tetragonal LiReO2F4 [P-421m, No. 113]
functional: r²SCAN+rVV10
cell volume per atom: 11.8 Å³/atom